First-principles data

Task: estimate the PET-OMat-S (machine-learned potential) result for SnF2 in P41212 (+1.6% uniaxial strain along [100], other dimensions held).
Answer: lowest optical phonon at the zone centre (negative if imaginary) 33.11 cm⁻¹

Task: estimate the EAM (force field) result for tetrataenite (NiFe) (at 3 GPa).
Answer: lowest optical phonon at the zone centre (negative if imaginary) 387.8 cm⁻¹

Task: estimate the DFT-LDA result for wurtzite AlN in P6$_3$mc (-0.8% uniaxial strain along [0001]).
Answer: lowest optical phonon at the zone centre (negative if imaginary) 241.3 cm⁻¹

Q: What does PET-OMat-S (machine-learned potential) give for GeMo$_3$C$_3$Sn in P3m1?
A: The lowest optical phonon at the zone centre (negative if imaginary) is 47.07 cm⁻¹.

Q: What does MACE-MPA-0 (machine-learned potential) give for PdPt3Ge2Si2 in Pm?
A: The lowest optical phonon at the zone centre (negative if imaginary) is 34.50 cm⁻¹.

Task: estimate the DFT (PBEsol) result for LuTaO$_4$ in P$\bar{4}$m2.
Answer: lowest optical phonon at the zone centre (negative if imaginary) -126.4 cm⁻¹

Task: estimate the DFT (PBE) result for HgGa$_2$Te$_4$ in I$\bar{4}$.
Answer: lowest optical phonon at the zone centre (negative if imaginary) 40.59 cm⁻¹

Q: What does SevenNet-0 (machine-learned potential) give for Tl$_2$SeBr$_6$ in Fm$\bar{3}$m?
A: The lowest optical phonon at the zone centre (negative if imaginary) is -27.57 cm⁻¹.

Q: What does DFT (PBEsol) give for Ni2AgSn in Fm-3m?
A: The lowest optical phonon at the zone centre (negative if imaginary) is 149.8 cm⁻¹.

Q: What does MACE-MPA-0 (machine-learned potential) give for RhAuBi$_4$ in I422?
A: The lowest optical phonon at the zone centre (negative if imaginary) is 19.00 cm⁻¹.

Task: estimate the DFT (PBEsol) result for ordered In$_{0.5}$Ga$_{0.5}$As in P3m1 (+1.5% biaxial strain in the (11-20) plane).
Answer: lowest optical phonon at the zone centre (negative if imaginary) 45.92 cm⁻¹

Q: What does PET-OMat-S+D3(BJ) (machine-learned potential) give for Zn$_2$GeP$_2$I$_2$ in C2?
A: The lowest optical phonon at the zone centre (negative if imaginary) is 55.11 cm⁻¹.

Task: estimate the PBE+D3(BJ) result for ZrPCl in P3m1 (+2.4% biaxial strain in the (0001) plane).
Answer: lowest optical phonon at the zone centre (negative if imaginary) 129.0 cm⁻¹

Task: estimate the PET-OMat-S (machine-learned potential) result for purple plague (Al$_2$Au).
Answer: lowest optical phonon at the zone centre (negative if imaginary) 202.8 cm⁻¹

Task: estimate the MACE-MPA-0 (machine-learned potential) result for BaSc$_2$HfO$_6$ in P4/mmm.
Answer: lowest optical phonon at the zone centre (negative if imaginary) -251.9 cm⁻¹

Task: estimate the Stillinger-Weber (force field) result for ordered Cd$_{0.5}$Zn$_{0.5}$S$_{0.75}$Te$_{0.25}$ in P3m1.
Answer: lowest optical phonon at the zone centre (negative if imaginary) 49.35 cm⁻¹

Task: estimate the PET-MAD-S 1.6 (machine-learned potential) result for a two-dimensional structure of MoSe$_2$ (on the lattice of MoS2).
Answer: lowest optical phonon at the zone centre (negative if imaginary) 160.6 cm⁻¹

Q: What does PET-OMat-S (machine-learned potential) give for GaAl$_2$P$_3$ in Imm2?
A: The lowest optical phonon at the zone centre (negative if imaginary) is 114.3 cm⁻¹.

Q: What does PET-MAD-S 1.6 (machine-learned potential) give for Mg$_3$SeTe$_2$ in Imm2?
A: The lowest optical phonon at the zone centre (negative if imaginary) is 52.37 cm⁻¹.

Task: estimate the DFT (PBEsol) result for L21 AuAgZn$_2$ (+2.4% biaxial strain in the (001) plane, other dimensions held).
Answer: lowest optical phonon at the zone centre (negative if imaginary) 81.45 cm⁻¹

Q: What does DFT (PBE) give for half-Heusler TiCoAs (at 10 GPa)?
A: The lowest optical phonon at the zone centre (negative if imaginary) is 271.6 cm⁻¹.

Q: What does PET-OMat-S (machine-learned potential) give for B$_3$AlIn$_2$N$_6$ in P31m?
A: The lowest optical phonon at the zone centre (negative if imaginary) is -150.3 cm⁻¹.

Q: What does PET-OMat-S (machine-learned potential) give for Al$_6$P$_5$As in C222?
A: The lowest optical phonon at the zone centre (negative if imaginary) is 111.1 cm⁻¹.

Q: What does DFT (PBE) give for SnSi$_2$O$_6$ in C2?
A: The lowest optical phonon at the zone centre (negative if imaginary) is 101.3 cm⁻¹, the mean electronic relative permittivity is 2.753 and the long-wavelength refractive index (mean over directions) is 1.659.

Q: What does DFT (PBEsol) give for Ag$_3$In in P$\bar{3}$m1 (-1.2% biaxial strain in the (0001) plane)?
A: The lowest optical phonon at the zone centre (negative if imaginary) is 48.87 cm⁻¹.

Q: What does revPBE give for AgNbO$_3$ in Pm$\bar{3}$m?
A: The lowest optical phonon at the zone centre (negative if imaginary) is -233.4 cm⁻¹.

Q: What does DFT (PBE) give for layered hexagonal ScN?
A: The lowest optical phonon at the zone centre (negative if imaginary) is 225.1 cm⁻¹.

Q: What does GFN1-xTB (tight binding) give for ordered Ge$_{0.25}$Si$_{0.75}$ in P3m1?
A: The lowest optical phonon at the zone centre (negative if imaginary) is 77.13 cm⁻¹.

Task: estimate the WC result for a two-dimensional structure of NiBrI (on the lattice of NiClI).
Answer: lowest optical phonon at the zone centre (negative if imaginary) 91.87 cm⁻¹

Q: What does PET-OMAD-S (machine-learned potential) give for K3NaCr2O8 in P-3m1 (at 6 GPa)?
A: The lowest optical phonon at the zone centre (negative if imaginary) is 47.15 cm⁻¹.

Q: What does DFT (PBEsol) give for a two-dimensional structure of MgBr$_2$?
A: The lowest optical phonon at the zone centre (negative if imaginary) is 91.42 cm⁻¹.

Task: estimate the PET-OMAD-S (machine-learned potential) result for TiMo$_2$ in I4/mmm.
Answer: lowest optical phonon at the zone centre (negative if imaginary) 213.4 cm⁻¹